Calculated properties

| Compound | Space group | Case | Functional | Remark | Formation enthalpy [eV] |
|---|---|---|---|---|---|
| SnGe2Sb6S3Te9 | Cm | neutral Te vacancy (site 6 of 6), 42-atom cell, from the pure elements | PET-OMAD-S (machine-learned potential) | doubtful: it includes the strain energy of another functional's geometry | 1.71 |
| triclinic Sb4S3Te3 | P-1 | neutral Sb vacancy (6-fold site), 30-atom supercell, elemental reference states | WC | doubtful: it includes the strain energy of another functional's geometry | 1.16 |